PBEsol gives As replacing O in a sheet of MgTiO₃ (site fraction 1/18) (remark: doubtful) a valence band maximum below the vacuum level of 4.1 eV.